First-principles data

a layer of adsorbed CO on silicon-terminated TiSi2 (111) with the C54 structure (Strukturbericht) (in-plane cell area 1.36 nm²) was studied in rev-vdW-DF2 (remark: not checked against measurements), where its E_ads per adsorbate at 0.7 nm⁻² (average, negative = bound) equals -1.33 eV, its E_ads per adsorbate at 2.2 nm⁻² (average, negative = bound) equals -1.28 eV, its E_ads per adsorbate at 4.4 nm⁻² (average, negative = bound) equals -1.19 eV and its E_ads per adsorbate at 6.6 nm⁻² (average, negative = bound) equals -0.98 eV.